Computed values

crystal	case	theory	remark	net number of Rh atoms deposited per unit area per cycle at 100 °C [atoms/nm²]
thermal ALD of Rh on Rh(111) from Rh(acac)(CO)2, then HCHO	doses: 10 Pa for 2 s then 100 Pa for 10 s, with 5 s purges, acac: acetylacetonate	a mean-field microkinetic model on optB88-vdW//rev-vdW-DF2 (worse than guessing on published processes)	this model missed its lab check; the model has no sink for the precursor's carbon, so any that stays limits growth; saturation is unsure, as dense layers rebuild the surface; no growth of Rh, with solid C favoured; that may be false, as this functional puts deposition too far uphill	0.012